RbFeIrAs<sub>2</sub> (#119) by PBEsol+DMFT → largest lasting moment of a d shell in the paramagnet 0.929 μB, largest instantaneous moment of a d shell 2.052 μB, mass enhancement of the quasiparticles 1.861
PdNi<sub>2</sub> (#69) by r2SCAN meta-GGA → net moment 0.61 μB/atom
ordered C<sub>2</sub>Si<sub>0.5</sub>Ge<sub>2.5</sub> (#8) by DFT (PBEsol) → volume 13.4 Å³/atom
MoAgGa2 (P4/mmm) by HSE06 hybrid DFT (remark: doubtful) → mean Fermi velocity 5.071 10⁵ m/s
BaCu<sub>3</sub>O<sub>4</sub> (#65), +1.5% uniaxial strain along [001] by DFT-LDA → density of states within about 0.2 eV of the Fermi level 0.407 states/eV per atom, largest spin moment on one atom 0.000 μB
Cd2Sn2AsSb3 (C2), +1.5% uniaxial strain along [100] by GAM → energy relative to the unstrained cell 0.920 meV/atom, uniaxial stress, positive in tension 0.605 GPa
SrLa<sub>2</sub>Se<sub>4</sub> (#227) by r2SCAN meta-GGA → energy of formation -2.26 eV/atom
Ca<sub>3</sub>MgPNI<sub>2</sub> (#6) by DFT (PBEsol) → shear modulus (Hill average) 25.45 GPa, Young's modulus (Hill average) 64.11 GPa, Poisson's ratio (Hill average) 0.259, longitudinal speed of sound in a polycrystal 4.539 km/s, transverse speed of sound in a polycrystal 2.587 km/s
antiperovskite Ca3AuN by optB88-vdW → density of states within about 0.2 eV of the Fermi level 0.519 states/eV per atom
Hf2TaTiN2 (Amm2) by PET-MAD-S 1.6 (machine-learned potential) (remark: without LO-TO splitting) → top optical phonon 589 cm-1
BiAsSeTe<sub>2</sub> (#166) by rVV10 → lowest optical phonon at the zone centre (negative if imaginary) 16.99 cm⁻¹
In<sub>2</sub>Se<sub>5</sub> (#87) by RPA@r²SCAN → energy of formation -0.40 eV/atom
WZ GaAs, +2.25% shear strain between [0001] and [11-20] by HISS → lowest optical phonon at the zone centre (negative if imaginary) 66.19 cm⁻¹
ordered Mg<sub>0.5</sub>Hg<sub>0.5</sub>S (#156) by GLLB-SC → mean electron mass 0.17 m_e
RhAlCu4 (P4/mmm) by r2SCAN meta-GGA → energy of formation -0.08 eV/atom
ordered ZnS<sub>0.25</sub>Se<sub>0.5</sub>Te<sub>0.25</sub> (#160) by PET-OMAD-S (machine-learned potential) → energy of formation -0.37 eV/atom